DFT results

formula, space group, case, theory, remark, result
Mo(C6H6)2* on Si-terminated tetragonal MoSi2(112) with H* preadsorbed at 4.8 nm⁻², -, 1.65 nm² cell, rev-vdW-DF2, -, net adsorbate charge (Bader partitioning of the electron density) 0.37 e; adsorbate-induced work function change -1.28 eV; highest harmonic wavenumber of the adsorbate 3096 cm^-1
AlP, F-43m, "in tension along [100], other stresses relaxed", r²SCAN, -, dilatation at 15% applied strain in tension 6.6 %; dilatation at 17.5% applied strain in tension 8.0 %; dilatation at 20% applied strain in tension 9.6 %; dilatation at 22.5% applied strain in tension 11.4 %; dilatation at 25% applied strain in tension 13.2 %; dilatation at 27.5% applied strain in tension 15.2 %
"V_In near the In0.5Ga0.5As/InP(001) interface, with the In0.5Ga0.5As pseudomorphic", -, "8.1 Å into the In0.5Ga0.5As from interface 1, at a site bonded to 4 As", HSE06, one site in one model; one charge is only metastable; the defect moves or rebonds away from this site; not converged with the cell's size; this method missed its lab check, "trap energy E_T − E_v in In0.5Ga0.5As band-edge reference, vertical transition +1 → 0 1.04 eV; Franck-Condon relaxation energy in charge state 0 after the vertical transition from +1 0.25 eV; trap energy E_T − E_v in In0.5Ga0.5As band-edge reference, vertical transition 0 → +1 0.32 eV; Franck-Condon relaxation energy in charge state +1 after the vertical transition from 0 0.47 eV; total mass-weighted displacement, +1/0 7.7 amu^½ Å"
(001)-oriented o-ZrO2 (Pca2_1) between two shorted LaNiO3(001) electrodes terminated by LaO planes, -, "8 cation planes thick, cubic perovskite LaNiO3 strained to fit the film, abrupt single-domain model, polarization counted from cubic fluorite", PBEsol on r2SCAN+rVV10 geometries, the same calculation in r2SCAN+rVV10 missed its lab check; the electrode is strained by up to 5.7%; an electrode reconstructed; includes any change in the interface's bonding, electron barrier with polarization pointing away from the electrode minus that with it pointing toward the electrode 0.34 eV
the reaction CH2NH2* → CH2NH* + H* on Al-terminated Ni2Al3(10-11), -, -, rev-vdW-DF2, this method missed its lab check, energy barrier for the surface reaction from the adsorbed initial state 1.04 eV
amorphous In-Ga-Zn-O (In:Ga:Zn = 1:4:1), -, "O atom (bonded to 2 Ga and 1 Zn; 3.91 Å from the defect) at interstitial H (charge -1; as H on metal; nearest metals Ga at 1.6 Å, Zn at 1.8 Å, Ga at 2.8 Å, Ga at 2.9 Å and Ga at 3.0 Å)", LAK on r2SCAN geometries, such values missed their lab check; a learned potential made the glass; usually not the lowest form at this charge, C_Q(¹⁷O) 5.61 MHz
4H-SiC, -, "Ag replacing Si, 4H polytype, charge -1, spin 1, on the hexagonal site of Si, about C3v symmetry, nucleus: C with 4 Si at 1.88 to 1.89 Å, 2.91 Å from the atom with the most spin, mean of 3 alike", r2SCAN on HSE06 geometries, in a test radical the isotropic part was over 25% off the all-electron value, ¹³C isotropic hyperfine parameter a_iso 4.21 MHz; b(¹³C) (where A∥ = a + 2b) 1.18 MHz
all-amorphous Al2O3-on-In3GaZn2O8 stack, -, O atom (bonded to 3 Al at 1.83 to 2.13 Å and 1 In at 2.36 Å; 2.3 Å from the defect's centre; 2.0 Å into the amorphous Al2O3 from the interface) at an O vacancy (charge 0; 1.2 Å into the amorphous Al2O3 from the interface) in a stack, HSE06 ΔSCF, atoms' shifts narrowly missed their lab check; one small model of the interface, "E_B(O 1s, with defect) − E_B(O 1s, same atom without defect) 0.52 eV"
gas-phase e⁻ + WCl5(OC4H8) → [WCl5]⁺ + OC4H8 + 2 e⁻, -, thf: tetrahydrofuran, PBE0-D3(BJ)//ωB97X-D3(BJ), not checked against measurements, "E_th (thermochemical, 0 K) 9.57 eV"
bare wurtzite ZnO(10-10), -, "F atom (bonded to 2 Zn of the surface) of reacted NF3 (split into FN (on O) and 2 × F (on Zn)), coverage 0.75 per nm²", PBEsol ΔSCF on r2SCAN+rVV10 geometries, not checked against measurements; other products may be lower, F 1s core-electron binding energy shift (ΔCEBE) relative to F bound to N in an isolated NF3 molecule -5.82 eV
gaseous Co(iPr-amd)2, -, "name: bis(N,N'-diisopropylacetamidinato)cobalt", ωB97M-V//ωB97X-D3(BJ), -, ground-state multiplicity 4
cubic Sc2O3, Ia-3, interstitial Pt, r²SCAN, the spin is unsure; a lower state may be missing, "number of unpaired electrons in the +4 charge state 0.0; number of unpaired electrons in the +3 charge state 1; number of unpaired electrons in the +2 charge state 0.0; number of unpaired electrons in the 0 charge state 0.0; m_loc(Pt), q = +3, PAW-sphere projection 0.51 μB"